[HSE06] C1 Sc3 (R3̄m), (112̄0)-oriented surface, 4.9 Å film: mean density of states in a window of roughly ±0.2 eV centred on E_F = 0.693 states/eV per atom
[LDA] Hf1 Mg1 Sb1 (P4/nmm), (001)-oriented surface, 7.3 Å film (remark: doubtful): mean density of states in a window of roughly ±0.2 eV centred on E_F = 0.331 states/eV per atom
[r2SCAN+rVV10] Co3 Pd2 Pt1 (C2/m): mean density of states in a window of roughly ±0.2 eV centred on E_F = 0.882 states/eV per atom, spin polarization ratio near the Fermi energy = -71.41 %, largest single-site spin moment (m_max) = 2.136 μB
[r2SCAN+SOC] Al3 Pt1 Rh1 Ru1 (Amm2): mean density of states in a window of roughly ±0.2 eV centred on E_F = 0.207 states/eV per atom
[PBEsol] Pd2Au3Sn2 (C2/m), (010) surface, 5.2 Å film: mean density of states in a window of roughly ±0.2 eV centred on E_F = 0.437 states/eV per atom
[HSE06] La1 Ru1 Si2 (P2₁/m): mean density of states in a window of roughly ±0.2 eV centred on E_F = 0.317 states/eV per atom
[vdW-DF2] Ti3Ni (Cmcm), (001) surface, 4.1 Å film: mean density of states in a window of roughly ±0.2 eV centred on E_F = 1.535 states/eV per atom
[r2SCAN] Rh6Al2B (Fm-3m), (111) surface, 4.5 Å film: mean density of states in a window of roughly ±0.2 eV centred on E_F = 1.260 states/eV per atom
[r2SCAN] Co2 Fe5 Ni1 Pt2 (P4mm), (110)-oriented surface, 3.8 Å film: mean density of states in a window of roughly ±0.2 eV centred on E_F = 0.743 states/eV per atom, spin polarization ratio near the Fermi energy = -54.33 %, largest single-site spin moment (m_max) = 3.437 μB
[HSE03] As1 Au1 Te1, (010) thin film, about 8 Å thick (on the ordered crystal's own axes), with Sb for the outermost As: mean density of states in a window of roughly ±0.2 eV centred on E_F = 0.321 states/eV per atom
[optB88-vdW] hexagonal close-packed barium, (101̄0)-oriented surface, 11.3 Å film: mean density of states in a window of roughly ±0.2 eV centred on E_F = 1.411 states/eV per atom
[r2SCAN-L] Ga2 Mo1 Ti3 (P4/mmm), (110)-oriented surface, 11.3 Å film: mean density of states in a window of roughly ±0.2 eV centred on E_F = 0.899 states/eV per atom